Simulation summary

Task: estimate the r2SCAN result for Al3LuPb2O8 in Pn-3m.
Answer: mean Bader basin volume (Pb) 24.7 Å³, mean Bader basin volume (Lu) 12.5 Å³, mean Bader basin volume (Al) 3.5 Å³ and mean Bader basin volume (O) 17.0 Å³

Task: estimate the r2SCAN result for TaSe4 in P4/mcc.
Answer: mean Bader basin volume (Ta) 13.0 Å³ and mean Bader basin volume (Se) 25.3 Å³

Task: estimate the r²SCAN+rVV10 result for SnCdCu2Te3S in Cm.
Answer: mean Bader basin volume (Cu) 16.4 Å³, mean Bader basin volume (Cd) 22.9 Å³, mean Bader basin volume (Sn) 24.6 Å³, mean Bader basin volume (Te) 37.2 Å³ and mean Bader basin volume (S) 26.4 Å³

Task: estimate the r2SCAN result for Ga2Ru2V3 in R-3m.
Answer: mean Bader basin volume (V) 10.8 Å³, mean Bader basin volume (Ru) 17.9 Å³ and mean Bader basin volume (Ga) 13.3 Å³